Computed values

Sn substituting for Al (site 1 of 7) in Al7GaP7As in Cm, no. 8 (sublattice concentration 1/14) was studied in rev-vdW-DF2 (remark: doubtful: the cell isn't fully relaxed), where its substitution energy E_sub equals 2.29 eV.

AuVNb in Cmmm, no. 65 was studied in PBEsol, where its theoretical bandgap energy equals 0.00 eV.

A neutral Pd-on-Ge antisite in Pd2Ge in I4/mmm (24-atom cell, Pd-rich) was studied in LDA (remark: doubtful: it includes the strain energy of another functional's geometry), where its energy of formation equals 1.05 eV.

Within PBEsol, Ni12Mn3Ta in P4/mmm, no. 123 is found to have a unit-cell parameter a of 3.547 Å and a unit cell dimension c of 14.10 Å.

Within r2SCAN, In substituting for Mg in BiAg6Mg in P-6m2, no. 187 (sublattice concentration 1/6) is found to have a unit-cell parameter a of 6.087 Å, a unit cell dimension c of 4.795 Å, an average distance from the dopant site to its 12 nearest neighbors of 3.030 Å and a change in cell volume per atom of 0.334 %.

Li2Na2K3RbTe4 in Fmm2, no. 42 was studied in TASK (remark: doubtful), where its directionally averaged hole effective mass (harmonic mean) equals 1.096 m_e.

Ni substituting for Cu (site 2 of 4) in zeta-Sn3Cu10 in P63/m, no. 176 (sublattice concentration 1/20) was studied in r2SCAN, where its unit-cell parameter a equals 7.245 Å, its unit cell dimension c equals 7.888 Å, its average distance from the dopant site to its 11 nearest neighbors equals 2.614 Å and its change in cell volume per atom equals -0.480 %.

The (10-10) facet of SrKSb in P63/mmc, no. 194 (film thickness 20.0 Å) was studied in r2SCAN, where its mean nearest-neighbor separation equals 3.351 Å, its slab thickness between the outermost nuclei equals 18.50 Å and its min. internuclear distance equals 3.238 Å.

An isolated sheet of SnVHf2S8 in P2/m, no. 10 (layer count 1) was studied in HSE06+D3(BJ), where its net spin moment equals 0.08 μ_B/atom.

Within HSE06, a neutral Ge monovacancy (site 3 of 3) in SnGe3Si10 in Cm, no. 8 (28-atom supercell, referenced to the pure elements) (remark: doubtful: it includes the strain energy of another functional's geometry) is found to have an energy of formation of 3.59 eV.

Within r2SCAN+rVV10, ZnNi3 in I4/mmm, no. 139 is found to have a DOS within ~0.4 eV of E_F of 0.778 states/eV per atom, a spin polarization near the Fermi level of -50.46 % and a maximum local spin moment of 0.516 μ_B.

Within vdW-DF2, a neutral S self-interstitial in Sr2B2S5 in P1, no. 1 (36 atoms per supercell) is found to have a theoretical maximum gap around the Fermi energy of 2.589 eV and a theoretical electronic gap between occupied and empty levels of 2.589 eV.